When the gas-phase reaction AlH2(MeCp) → AlH3 + cyclo[C(CH2)CHCHCHCH] is calculated with r²SCAN-D4//PBE0-D3(BJ) (remark: the same calculation in ωB97M-V missed its lab check), the reaction enthalpy ΔrH at T = 298 K is 212.5 kJ/mol.
We ran PBEsol with a finer k-mesh on r²SCAN+rVV10 geometries on a shorted capacitor of wurtzite GaN (0001) between Al(111) electrodes (8 cation planes thick, fcc Al strained to fit the film, single domain) (remark: the same calculation in HSE06 missed its lab check; an electrode reconstructed; an interface reacted; sensitive to the k-mesh; in GaN, electron barriers came out too high and hole barriers too low) and found that its electron Schottky barrier height with polarization pointing away from the interface is 0.56 eV, its electron injection barrier at the electrode to which the polarization points is 0.57 eV, its p-type SBH (polarization away from the interface) is 1.36 eV and its p-type Schottky barrier with polarisation pointing towards the interface is 1.35 eV.
We ran r2SCAN on an In atom (with a share of the trapped electrons; neighbours O at 2.13, 2.14, 2.17 and 2.20 Å; nearest metal Zn at 2.68 Å; 2.29 Å from the defect) at an O vacancy (charge 0; the missing O was bonded to 1 In and 4 Zn; nearest metals Zn at 1.7 Å, Zn at 1.7 Å, In at 2.3 Å, Zn at 2.3 Å and Zn at 2.4 Å) in amorphous In-Zn oxide (In:Zn = 1:5) (remark: such values missed their lab check, which had only other elements; a learned potential made the glass; it may ionize in a larger cell) and found that its C_Q(¹¹⁵In) is 133 MHz and its asymmetry parameter η of the electric field gradient tensor is 0.82.
We ran r²SCAN+rVV10 + transition-state theory with a kT/h prefactor on an O dangling bond (backed by one Si) near the interface of SiO2 on Si(001) (3.8 Å into the amorphous SiO2 from interface 1, total charge 0, reaction: O-H + H′2 → O-H′ + HH′) (remark: one path at one site in one model; the reactants have a lower arrangement; the same calculation in HSE06 missed its lab check) and found that its base-10 logarithm of the zero-point-corrected forward rate in s⁻¹ at 125 °C is -20.8 and its base-10 logarithm of the zero-point-corrected forward rate in s⁻¹ at 400 °C is -6.8.
When the loss of one H atom from adsorbed CH2CHCHC to the Al/Ni-terminated NiAl(110) surface, leaving CHCHCHC* and H* is calculated with optB88-vdW//rev-vdW-DF2 (remark: the same calculation in rev-vdW-DF2 missed its lab check), the energy barrier for the surface reaction from the adsorbed initial state is 0.62 eV.
When the HN(CH3)2···cyclo[OSiH2OSiH2] reactant complex leading to CH3N(CH3)SiH2OSiH2OH in the gas phase (singlet; second reactant: a molecular model of a siloxane ring of two Si; surface modeled: silica) is calculated with ωB97M-V//ωB97X-D3(BJ) (remark: not checked against measurements), the 298 K enthalpy referenced to the isolated reactants is -66.0 kJ/mol.
We ran TASK on O vacancy with added N near the amorphous HfO2/amorphous InGa3Zn2O8 interface (a-HfO2 side of interface 1, d = 2.0 Å) (remark: one site in one model; a metastable level in HSE06; the same calculation in HSE06 missed its lab check) and found that its (0/-1) charge transition level above the a-InGa3Zn2O8 VBM is 1.33 eV.
When vacancy-compensated Mg-doped HfO2 in the antipolar Pbca structure, 6.25% Mg on cation sites, 3.12% V_O on O sites (stress-free, Hf30Mg2O62 SQS supercell, one configuration) is calculated with r²SCAN+rVV10, the ECN of Mg is 5.4, the average bond distance of Mg to its bonded neighbors is 2.103 angstrom, the ECN of Hf is 6.6, the average bond distance of Hf to its bonded neighbors is 2.124 angstrom, the ECN of O is 3.4 and the average bond distance of O to its bonded neighbors is 2.122 angstrom.
When a Hf atom (bonded to 6 O at 1.95 to 2.54 Å; 5.3 Å into the amorphous HfO2 from the interface) in a stack of HfO2/Si(001) is calculated with PBEsol ΔSCF on HSE06 geometries (remark: atoms' shifts narrowly missed their lab check; one small model of the interface; a final state kept from drawing electrons into an empty level; the frozen core made Hf's shifts 21% too large in test molecules), the Hf 4f chemical shift from the average binding energy in the bulk-like region of the amorphous HfO2 is 0.28 eV, the initial-state contribution to the Hf 4f core-level shift relative to the mean line inside the amorphous HfO2 is 0.29 eV and the total minus initial-state Hf 4f core-level shift (both relative to the mean line inside the amorphous HfO2) is -0.01 eV.
When tetragonal (P42/nmc) ZrO2 with La on 6.25% of the cation sites and Ta on 6.25% of the cation sites (clamped to the polar phase's (001) plane at 0% biaxial strain, in its own lowest orientation, one quasi-random Zr28La2Ta2O64 cell) is calculated with LDA (remark: not checked against measurements), the shortest edge length of the pseudo-cubic unit cell is 5.051 angstrom, the intermediate edge length of the pseudocubic cell is 5.052 angstrom and the largest of the three pseudocubic cell lengths is 5.230 angstrom.
We ran PBE0-D3(BJ)/SMD//B3LYP-D4 on the aqueous reaction Si(OH)(CH3)3 + H2O → CH4 + Si(OH)2(CH3)2 (undissociated molecules at 1 mol/L in pure water, no explicit solvent) (remark: checked against only a few measurements) and found that its Gibbs free energy change for the reaction at 25 °C is -99.4 kJ/mol.
We ran transition-state theory on HSE06-D3(BJ)//r²SCAN+rVV10 on bis(ethylcyclopentadienyl)ruthenium adsorbed on a full inhibitor layer of ethanol (bound by EtOH + OH* → C2H5O* + H2O; 4.5 per nm²), less one molecule per cell, on hydroxylated m-ZrO2(-111) surface (4.5 bridging OH/nm²) (cell footprint 1.33 nm², gas pressure set to 10 Pa) (remark: not checked against measurements; with estimated vibrations) and found that its log10(equilibrium coverage) of the molecularly adsorbed species at 250 °C, as a fraction of sites and with reactions neglected is -5.5.